formula	system	theory	remark	Gibbs energy of the intermediate relative to the separated reactants (adduct, 25 °C) [kJ/mol]	Gibbs energy of the second transition state relative to the separated reactants (2 Si-O bonds form, Si-Si breaks and O-O breaks, 25 °C) [kJ/mol]	Gibbs energy of the product complex relative to the separated reactants (25 °C) [kJ/mol]
reaction of SiH(SiH3)F-SiH3 with H2O2/HF in water (Si-Si bond oxidation, silicon cluster model)	3 extra waters included explicitly, relative to the preassociated etchant at 1 M, multistep oxidation path	LC-ωPBE-D3(BJ)/SMD//B3LYP-D4	this method missed its lab check	40.5	97.8	-502.4